* Ga4In2AsPSb4 (P3m1), (2+2) SL: PBEsol density 5.451 g/cm³, mean distance to the nearest neighbour 2.556 Å, lattice constant a 4.299 Å, lattice constant c 41.92 Å, mean distance from As to its 4 nearest neighbours 2.589 Å, mean distance from P to its 4 nearest neighbours 2.539 Å
* Sr2SeSO6 (P-1), (2+2) SL: PBEsol density 4.385 g/cm³, mean distance to the nearest neighbour 1.822 Å, lattice constant a 4.415 Å, lattice constant b 6.399 Å, lattice constant c 10.70 Å, mean distance from S to its 3 nearest neighbours 1.543 Å
* HfTiTa2N4 (P2/m): r²SCAN density 12.60 g/cm³, mean distance to the nearest neighbour 2.183 Å, lattice constant a 5.365 Å, lattice constant b 3.100 Å, lattice constant c 5.412 Å, β of the conventional cell 109.4 °
* Mo2S2TeSe (P3m1), (2+2) SL: PBE+D3(BJ) density 6.622 g/cm³, mean distance to the nearest neighbour 2.480 Å, lattice constant a 3.264 Å, lattice constant c 25.15 Å, mean distance from Se to its 3 nearest neighbours 2.536 Å, mean distance from Te to its 3 nearest neighbours 2.706 Å
* ScHfN2 (P4/mmm), (3+3) SL: PBE density 9.000 g/cm³, mean distance to the nearest neighbour 2.224 Å, lattice constant a 3.203 Å, lattice constant c 13.57 Å, mean distance from Hf to its 6 nearest neighbours 2.266 Å, mean distance from Sc to its 6 nearest neighbours 2.262 Å
* TiSnO4 (Pmma), 2 + 2 superlattice: PBEsol density 5.058 g/cm³, mean distance to the nearest neighbour 1.974 Å, lattice constant a 3.909 Å, lattice constant b 3.832 Å, lattice constant c 10.11 Å, mean distance from Ti to its 6 nearest neighbours 1.972 Å
* Mo2P2O (R-3m): PBEsol density 5.062 g/cm³, mean distance to the nearest neighbour 2.075 Å, lattice constant a 4.040 Å, lattice constant c 18.79 Å, mean distance from P to its 4 nearest neighbours 2.376 Å
* BiMg2Li2As (P4mm), (1+1) SL: PBEsol density 4.786 g/cm³, mean distance to the nearest neighbour 2.718 Å, lattice constant a 4.108 Å, lattice constant c 7.120 Å, mean distance from As to its 9 nearest neighbours 2.780 Å, mean distance from Bi to its 9 nearest neighbours 2.937 Å
* WTeO6 (R32), 2 + 2 superlattice: PBEsol density 6.894 g/cm³, mean distance to the nearest neighbour 1.908 Å, lattice constant a 5.088 Å, lattice constant c 26.27 Å, mean distance from Te to its 6 nearest neighbours 1.925 Å, mean distance from W to its 6 nearest neighbours 1.899 Å
* NiCoSi2Ge2 (P4mm), (1+1) SL: PBEsol density 6.413 g/cm³, mean distance to the nearest neighbour 2.352 Å, lattice constant a 3.886 Å, lattice constant c 5.471 Å, mean distance from Si to its 10 nearest neighbours 2.575 Å, mean distance from Ge to its 10 nearest neighbours 2.619 Å
* Y2AgRbF8 (P2/m), (1+1) SL: PBEsol density 4.660 g/cm³, mean distance to the nearest neighbour 2.274 Å, lattice constant a 6.836 Å, lattice constant b 3.949 Å, lattice constant c 7.300 Å, β of the conventional cell 109.0 °
* PdBrCl (P2/c), 2 + 2 superlattice: rev-vdW-DF2 density 4.814 g/cm³, mean distance to the nearest neighbour 2.394 Å, lattice constant a 12.44 Å, lattice constant b 3.882 Å, lattice constant c 6.480 Å, β of the conventional cell 101.9 °
* OsRu (P-3m1), (2+2) SL: PBEsol density 17.75 g/cm³, mean distance to the nearest neighbour 2.648 Å, lattice constant a 2.712 Å, lattice constant c 8.558 Å, mean distance from Os to its 12 nearest neighbours 2.683 Å, mean distance from Ru to its 12 nearest neighbours 2.680 Å
* FeCrCN (P3m1), (4+4) SL: PBE density 5.711 g/cm³, mean distance to the nearest neighbour 1.931 Å, lattice constant a 3.343 Å, lattice constant c 16.09 Å, mean distance from N to its 4 nearest neighbours 1.949 Å, mean distance from C to its 4 nearest neighbours 1.937 Å
* NbCr2RuCN (Pm), 2 + 2 superlattice: PBE density 8.029 g/cm³, lattice constant a 6.117 Å, lattice constant b 3.083 Å, lattice constant c 7.107 Å
* Ga3Al3P2As4 (P-4m2), (1+1) SL: PBE density 3.977 g/cm³, mean distance to the nearest neighbour 2.439 Å, lattice constant a 4.007 Å, lattice constant c 16.95 Å, mean distance from Al to its 4 nearest neighbours 2.446 Å, mean distance from Ga to its 4 nearest neighbours 2.457 Å